[HSE06 hybrid DFT] Fe4Pt3Ni (P4/mmm), (110) surface, 3.8 Å film (remark: doubtful: it includes the strain energy of another functional's geometry): surface energy per unit area = 2.0 J/m2
[PET-OMAD-S (machine-learned potential)] monoclinic Al8P3As2Sb3 (Cm, no. 8), Si_As defect (site 1 of 2), substituted fraction x = 1/4: substitution energy E_sub = 1.6 eV
[DFT (PBEsol)] orthorhombic BaAg5Zn2(0 1 0) surface (Immm, no. 71), thickness t = 11.4 Å: electron work function = 3.7 eV
[MS-PBEl] B2 CoGa (Pm-3m, no. 221), Ge_Co defect, substituted fraction x = 1/16: density of states within about 0.4 eV of the Fermi energy = 0.402 states/eV per atom, spin polarization around the Fermi energy = 15.16 %, total magnetic moment per cell = 9.525 μ_B, largest on-site spin moment = 0.884 μ_B
[HSE06 hybrid DFT] Ga2AlAsSb2 (Pm), neutral Al vacancy (next to 1 As and 3 Sb), 24-atom cell: computed largest energy gap near the Fermi level = 0.277 eV, computed gap between the highest occupied and lowest unoccupied levels = 0.000 eV
[DFT (PBEsol)] Nb3GaC (Cmcm): optical reflectivity at a wavelength of 589 nm = 51.00 %, index of refraction at 589 nm = 3.480, index of refraction at 193 nm = 2.006, k (193 nm) = 2.170
[DFT (PBEsol)] tetragonal CuGa2AsS2 (I-4m2, no. 119), In_Ga defect, substituted fraction x = 1/10: computed gap between the highest occupied and lowest unoccupied levels = 0.021 eV
[r2SCAN meta-GGA] monoclinic Ca3Mg3In8 (C2/m, no. 12), V_Mg^{0} defect (next to 6 In and 2 Mg), 28 atoms per supercell, pure elements as reference: formation energy E_f = 0.5 eV
[r2SCAN meta-GGA] Ti2TaNi2Al5 (P4/mbm), (101) surface, 3.6 Å film: E_vac − E_VBM = 4.1 eV
[DFT-LDA] orthorhombic Cu2In (Cmcm, no. 63), O_i^{0} defect, periodic cell with 36 atoms: density of states within about 0.4 eV of the Fermi energy = 0.279 states/eV per atom
[r2SCAN+D3(BJ)] orthorhombic Cr2Te2BrI (Pmm2, no. 25), isolated sheet, number of layers: 1: formation enthalpy = -0.7 eV/atom
[DFT-LDA] orthorhombic Rb2PdP2 (Cmcm, no. 63), P_i^{0} defect, 30 atoms per supercell, pure elements as reference (remark: doubtful: it includes the strain energy of another functional's geometry): formation energy E_f = 0.1 eV
[r2SCAN meta-GGA] triclinic Mg4CdHgSe6 (P1, no. 1) (remark: doubtful): hole effective mass (harmonic mean over directions) = 0.465 mₑ
[r2SCAN meta-GGA] Ir3Rh, (111) film, about 9 Å thick, with Co for the outermost Rh: density of states within about 0.2 eV of the Fermi energy = 1.110 states/eV per atom, spin polarization around the Fermi energy = 8.88 %, largest on-site spin moment = 2.080 μ_B
[BLYP] NiPS (Pca21), neutral S-on-P antisite, 24-atom cell, from the pure elements (remark: doubtful: it includes the strain energy of another functional's geometry): formation energy E_f = 0.5 eV
[r2SCAN meta-GGA] orthorhombic CaZn (Cmcm, no. 63), Ca_i^{0} defect, periodic cell with 24 atoms: maximum displacement of a host atom from its unrelaxed position = 3.236 Å